DFT results

We ran HSE06 hybrid DFT on C on Si's site near the interface of SiO2 on 4H-SiC(1-100) (1.1 Å into the 4H-SiC from interface 1, at a site bonded to 3 C + 1 O) (remark: one site in one model) and found that its M_tot (spin) for charge state 0 is 0.00 μ_B, its nearest-neighbour distance of the C atom (C–O), q = 0 is 1.446 Å and its q_IAO(C), charge state 0 is 0.28 e. We ran HSE06 hybrid DFT on missing O atom with Cl added, near the boundary of amorphous SiO₂ on amorphous InGaZnO₄ (model 2) (1.7 Å into the a-SiO₂ from interface 1) (remark: one site in one model) and found that its M_tot (spin) for charge state 0 is 1 μ_B, its nearest-neighbour distance of the Cl atom (Cl–Si), q = 0 is 2.031 Å, its q_IAO(Cl), charge state 0 is -0.27 e and its largest Hirshfeld atomic magnetic moment, on Si, in charge state 0 is 0.57 μ_B.